DFT results

Crystal	System	Functional	Remark	Result
I transfer from adsorbed SiBr₃I to the Si/Ti-terminated C54-TiSi₂(131) surface (unit cell with a < b < c) to give SiBr₃* and I*	-	rev-vdW-DF2	this method missed its lab check; it probably has a faster way to split; no saddle, as the path falls straight to the products; the top lies below the separated reactants or products	barrier along the proposed path, relative to the gas-phase reactant -2.59 eV
H transfer from adsorbed HCOOH to the surface, leaving adsorbed COOH, on Rh(211) already bearing 1.7 MeCp ligands per square nanometer	1.78 nm² cell	RPBE//rev-vdW-DF2	the layer has a lower arrangement that the search missed; any barrier to entering the layer is left out; no saddle, as the path falls straight to the products	barrier along the proposed path, relative to the gas-phase reactant -0.15 eV
SiBrI₃* ⟶ SiBrI₂* + I* on the Si-terminated ZrSi₂(021) surface (c < a < b)	-	rev-vdW-DF2	this method missed its lab check; no saddle, as the path falls straight to the products; the top lies below the separated reactants or products	barrier along the proposed path, relative to the gas-phase reactant -0.98 eV
the reaction AlH(CH3)2* → Al(CH3)2* + H* on Al/Ir-terminated IrAl(110) precovered with 2.9 PF3 per nm²	1.02 nm² cell	RPBE//rev-vdW-DF2	no saddle, as the path falls straight to the products	barrier along the proposed path, relative to the gas-phase reactant -1.26 eV
SiH(CH₃)₃* → Si(CH₃)₃* + H* step on the (0001) facet of Ru precovered with 1.3 hfac per nm²	1.59 nm² cell, hfac: hexafluoroacetylacetonate	rev-vdW-DF2	this method missed its lab check on clean surfaces' barriers; any barrier to entering the layer is left out; no saddle was found on the path	barrier along the proposed path, relative to the gas-phase reactant -1.26 eV
the reaction MoHCp(CO)3* → MoCp(CO)3* + H* on Mo(110) precovered with 9.1 NH per nm²	1.75 nm² cell	optB88-vdW//rev-vdW-DF2	the same calculation in rev-vdW-DF2 missed its lab check on clean surfaces' barriers; the layer has a lower arrangement that the search missed; no saddle was found on the path	barrier along the proposed path, relative to the gas-phase reactant -3.67 eV; adsorbate-induced change in the proposed pathway's maximum energy with respect to the clean surface (gas reference) 1.55 eV
reaction RhCl(CO)2* → RhCl(CO)* + CO* on Si-terminated MnP-type RhSi(011) (axes b < a < c) precovered with 7.6 CH3 per nm²	1.58 nm² cell	RPBE//rev-vdW-DF2	the layer rearranges into a higher form than its reference, and a lower one may exist; the search may have missed a lower arrangement of the layer; the barrier may be far too high, as the top wasn't joined to the reactant; no saddle, as the path falls straight to the products	barrier along the proposed path, relative to the gas-phase reactant 0.94 eV
the reaction O3* → O2* + O* on Ir(111) precovered with 5.8 O per nm²	1.03 nm² cell	optB88-vdW//rev-vdW-DF2	the same calculation in rev-vdW-DF2 missed its lab check on clean surfaces' barriers; any barrier to entering the layer is left out; no saddle was found on the path	barrier along the proposed path, relative to the gas-phase reactant -2.53 eV
the reaction Si2H6* → SiH3SiH2* + H* on Si-terminated CoSi2(111) precovered with 1.8 PF3 per nm²	1.12 nm² cell	rev-vdW-DF2	this method missed its lab check on clean surfaces' barriers; the barrier may be far too high, as the top wasn't joined to the reactant; any barrier to entering the layer is left out; no saddle, as the path falls straight to the products	barrier along the proposed path, relative to the gas-phase reactant -0.06 eV
the reaction TaCl5* → TaCl4* + Cl* on Si-terminated TaSi2(10-12) precovered with 3.9 N(CH3)2 per nm²	1.53 nm² cell	RPBE//rev-vdW-DF2	the layer rearranges into a higher form than its reference, and a lower one may exist; the barrier may be far too high, as the top wasn't joined to the reactant; no saddle, as the path falls straight to the products	barrier along the proposed path, relative to the gas-phase reactant 3.78 eV
the reaction Zn(C2H5)2* → Zn(C2H5)* + C2H5* on Co(0001)	-	r2SCAN+rVV10//rev-vdW-DF2	the same calculation in rev-vdW-DF2 missed its lab check; it probably has a faster way to split; no saddle, as the path falls straight to the products; a reactant or product has no intact minimum	barrier along the proposed path, relative to the gas-phase reactant -1.09 eV
the reaction Sc(Me-amd)Cp2* → Sc(cyclo[CCHCHCHCH])(Me-amd)(Cp)* + H* on Al/Sc-terminated Al3Sc(111) precovered with 10.3 Sc per nm²	2.03 nm² cell, Me-amd: N,N'-dimethylacetamidinate	RPBE//rev-vdW-DF2	the barrier may be far too high, as the path may not begin at the reactant's lowest pose; the surface itself rearranges; the program warned about an electronic state; the barrier may be far too high, as the top wasn't joined to the reactant; no saddle, as the path falls straight to the products	barrier along the proposed path, relative to the gas-phase reactant -0.08 eV
dissociation of adsorbed SiH₃CH₃ into SiH₂CH₃* and H* on Si-terminated MoSi₂(112) (tetragonal phase) bearing 6.5 CH₃ per nm²	1.24 nm² cell	RPBE//rev-vdW-DF2	the layer has a lower arrangement that the search missed; the barrier may be far too high, as the path may not begin at the reactant's lowest pose; the surface itself rearranges; counts from the reactant's rearranged layer; the top may be too high, as its layer is in a higher form than the reactant's; may include a further rebuilding of the surface; the barrier may be far too high, as the top wasn't joined to the reactant; no saddle, as the path falls straight to the products	barrier along the proposed path, relative to the gas-phase reactant 1.71 eV
reaction AlH3(N(CH3)3)* → AlH3* + N(CH3)3* on Al-terminated γ-TiAl(110) precovered with 3.7 CH3CH(CH3)O per nm²	1.37 nm² cell	optB88-vdW//rev-vdW-DF2	the same calculation in rev-vdW-DF2 missed its lab check on clean surfaces' barriers; the layer rearranges into a higher form than its reference, and a lower one may exist; the search may have missed a lower arrangement of the layer; the barrier may be far too high, as the top wasn't joined to the reactant; no saddle, as the path falls straight to the products	barrier along the proposed path, relative to the gas-phase reactant 0.13 eV
elementary step SiH₃N(CH₃)₂* → SiH₂N(CH₃)₂* + H* on the Si termination of NbSi₂(101̄2) at 5.2 nm⁻² I precoverage	1.53 nm² cell	optB88-vdW//rev-vdW-DF2	the same calculation in rev-vdW-DF2 missed its lab check on clean surfaces' barriers; the surface itself rearranges; the layer rearranges into a higher form than its reference, and a lower one may exist; any barrier to entering the layer is left out; no saddle, as the path falls straight to the products	barrier along the proposed path, relative to the gas-phase reactant -0.51 eV
elementary step Al(CH₃)₃* → Al(CH₃)₂* + CH₃* on the Al/Co termination of CoAl(110) in the presence of 17.6 preadsorbed Co atoms/nm²	0.91 nm² cell	rev-vdW-DF2	this method missed its lab check on clean surfaces' barriers; no saddle, as the path falls straight to the products; a reactant or product has no intact minimum; DFT didn't follow the whole path; further bonds break past the saddle	barrier along the proposed path, relative to the gas-phase reactant -1.06 eV
reaction AlH2(Cp)* → AlH2* + (Cp)* on Al-terminated NiAl(100)	-	RPBE//rev-vdW-DF2	the barrier may be far too high, as the top wasn't joined to the reactant; no saddle, as the path falls straight to the products	barrier along the proposed path, relative to the gas-phase reactant -1.64 eV